Computed values

| formula | symmetry | case | theory | remark | E_f [eV per atom] |
|---|---|---|---|---|---|
| rhombohedral Be4 Cd1 S3 Se2 | R3m | - | r²SCAN+D4 | - | -1.0 |
| monoclinic As1 Ga6 Sb5 | Pm | - | GGA-PBEsol | - | -0.1 |
| rhombohedral iridium platinum nickel silicide IrPt2NiSi2 | R-3m | - | LAK | doubtful: it includes the strain energy of another functional's geometry | -0.1 |
| trigonal magnesium tin zinc selenide MgSn2Zn3Se6 | P31m | - | PET-OMat-S+D3(BJ) (machine-learned potential) | - | -0.5 |
| monoclinic Ge1 N4 Si1 Ti1 | Pm | - | GGA-PBE | doubtful: it includes the strain energy of another functional's geometry | -0.7 |
| orthorhombic Al1 As6 B5 | Amm2 | - | r²SCAN | doubtful: it includes the strain energy of another functional's geometry | 0.4 |
| cubic Cu2AuSn intermetallic | Fm-3m | - | r²SCAN | - | 0.1 |
| KCa4AsO3 | P-6m2 | - | GGA-PBEsol | doubtful: it includes the strain energy of another functional's geometry | -2.0 |
| monoclinic lithium tantalum iron oxide Li4TaFe3O8 | P2 | - | PBE+U | - | -2.3 |
| rhombohedral La2Ag4PbGa intermetallic | R-3m | - | r²SCAN+D3(BJ) | doubtful: it includes the strain energy of another functional's geometry | -0.3 |
| rhombohedral Al3 Ga2 P3 Sb2 | R3m | - | GGA-PBE | - | -0.3 |
| orthorhombic titanium vanadium silicide TiVSi2 | Cmmm | - | GGA-PBE | - | -0.4 |
| YSc2Al3N6 | P3m1 | - | PET-OMAD-S (machine-learned potential) | - | -1.6 |
| rhombohedral ordered NiGe0.25Si0.75 | R3 | - | PET-OMat-S (machine-learned potential) | - | -0.3 |
| tetragonal yttrium niobate | P-4m2 | - | GGA-PBE | - | -2.9 |
| tetragonal tin zinc oxide SnZnO2 | P4/nmm | - | MACE-MPA-0 (machine-learned potential) | doubtful: it includes the strain energy of another functional's geometry | -1.3 |
| monoclinic gold scandium chloride AuScCl4 | C2/m | - | PET-MAD-S 1.6+D3(BJ) (machine-learned potential) | - | -1.6 |
| orthorhombic barium strontium lead oxide Ba2SrPb3O9 | Cmmm | - | GGA-PBEsol | - | -1.8 |
| rhombohedral Ga2 Ge3 Te6 | R3m | - | MACE-MPA-0 (machine-learned potential) | doubtful: it includes the strain energy of another functional's geometry | -0.2 |
| Te2MoO9 | P4/mmm | - | GGA-PBE | - | -1.1 |
| monoclinic scandium yttrium aluminum oxide ScY2AlO6 | Cm | - | r²SCAN | doubtful: it includes the strain energy of another functional's geometry | -3.6 |
| orthorhombic ordered Zr0.5Hf0.5Si | Pmc21 | - | MACE-MPA-0 (machine-learned potential) | - | -0.9 |
| Bi6 S1 Se4 Te4 | - | two-dimensional crystal | LDA | doubtful: it includes the strain energy of another functional's geometry | -0.3 |
| orthorhombic scandium indium aluminum nitride Sc2In3AlN6 | Amm2 | - | PET-MAD-S 1.6 (machine-learned potential) | - | -0.8 |